First-principles data

* AuGeLaSr in F-43m, #216, neutral La-site vacancy (V_La), 32-atom cell, from the pure elements: r²SCAN ΔE_f 2.97 eV
* NaAgF4 in I4/mcm, neutral Na vacancy, 24-atom cell, from the pure elements: LDA ΔE_f 7.20 eV
* InN7Sc6 in R-3, #148, neutral H interstitial (H_i), 28-atom cell, from the pure elements: rSCAN (remark: doubtful: it includes the strain energy of another functional's geometry) ΔE_f 1.39 eV
* SSbTi2 in R3m, #160, neutral interstitial Sb (Sb_i), 52-atom cell, from the pure elements: PBEsol ΔE_f 5.42 eV
* Mg4O8SiSn in P3m1, #156, neutral Mg-site vacancy (V_Mg) (site 2 of 2), 42-atom cell, from the pure elements: HSE06 ΔE_f 11.11 eV
* SnGeIn4Se8 in R3m, neutral In vacancy (6-fold site), 28-atom cell, from the pure elements: r²SCAN (remark: doubtful: it includes the strain energy of another functional's geometry) ΔE_f 1.10 eV
* Rh14CuAl in P4/mmm, neutral Rh vacancy (site 5 of 5), 32-atom cell, from the pure elements: PBEsol ΔE_f 1.98 eV
* Al3PtTa2 in R-3m, #166, neutral N interstitial (N_i), 24-atom cell, from the pure elements: PBEsol ΔE_f 0.31 eV
* Al3SiSr in I4mm, #107, neutral Al-site vacancy (V_Al) (4-fold site), 45-atom cell, from the pure elements: PET-MAD-S 1.6 (machine-learned potential) ΔE_f 0.55 eV
* Sr2AgCu3Sb4 in P-4m2, neutral Sr vacancy, 40-atom cell, from the pure elements: HSE06 (remark: doubtful: it includes the strain energy of another functional's geometry) ΔE_f 3.75 eV
* Ag4CaPd2 in I4/mmm, #139, neutral Pd-site vacancy (V_Pd), 28-atom cell, from the pure elements: LDA (remark: doubtful: it includes the strain energy of another functional's geometry) ΔE_f 1.99 eV
* HfN4Ti5V2 in Pm, #6, neutral Ti-site vacancy (v_Ti) (site 3 of 5), 36-atom cell, from the pure elements: SCAN+rVV10 (remark: doubtful: it includes the strain energy of another functional's geometry) ΔE_f 3.95 eV
* Cu3Ga4InO8 in Pmm2, #25, neutral Cu-site vacancy (V_Cu) (site 2 of 3), 32-atom cell, from the pure elements: PET-OMAD-S (machine-learned potential) ΔE_f 0.28 eV
* C5NbSi4 in I-4m2, #119, neutral C-site vacancy (V_C) (site 2 of 3), 50-atom cell, from the pure elements: PET-OMAD-S (machine-learned potential) (remark: doubtful: the cells may differ in a second way, such as a distortion that only some of them made, so their differences needn't come from the stated change) ΔE_f 3.45 eV
* barium thioaluminate in P4/nbm, #125, neutral interstitial Al (Al_i), 28-atom cell, from the pure elements: PBEsol ΔE_f 2.65 eV
* Br6CaNa2Sn in R3, #146, neutral H interstitial (H_i), 30-atom cell, from the pure elements: LAK (remark: doubtful: it includes the strain energy of another functional's geometry) ΔE_f 1.78 eV
* As2Mg2Pd3 in C2/m, #12, neutral As-site vacancy (V_As), 28-atom cell, from the pure elements: MACE-MPA-0 (machine-learned potential) (remark: doubtful: it relaxed to a cell whose proportions differ from the given one's by over 8%) ΔE_f 1.07 eV
* Ta3Bi2S6 in P63/mcm, neutral O interstitial, 44-atom cell, from the pure elements: r²SCAN (remark: doubtful) ΔE_f -1.27 eV
* BiIn2Sb3Te9 in P1, #1, neutral Sb antisite on the In site (Sb_In) (site 1 of 2), 30-atom cell, from the pure elements: r2SCAN+D3(BJ) ΔE_f 0.62 eV
* GaIn5P4Sb2 in C222, #21, neutral In-site vacancy (V_In) (site 1 of 3), 24-atom cell, from the pure elements: PBEsol (remark: doubtful: it relaxed to a cell whose proportions differ from the given one's by over 8%) ΔE_f 2.11 eV
* PdPtRhSn in Pmmm, #47, neutral Pd antisite on the Pt site (Pd_Pt), 32-atom cell, from the pure elements: r²SCAN ΔE_f 0.03 eV
* CaCuLaSSe2 in Cmcm, #63, neutral S-site vacancy (V_S), 36-atom cell, from the pure elements: r²SCAN ΔE_f 4.64 eV
* HfNiPtZn in F-43m, #216, neutral Zn antisite on the Pt site (Zn_Pt), 32-atom cell, from the pure elements: HSE06 (remark: doubtful: it includes the strain energy of another functional's geometry) ΔE_f 1.86 eV
* Cu15Ni in P-6m2, #187, neutral O interstitial (O_i), 48-atom cell, Cu-rich: LDA (remark: doubtful: it includes the strain energy of another functional's geometry) ΔE_f -0.66 eV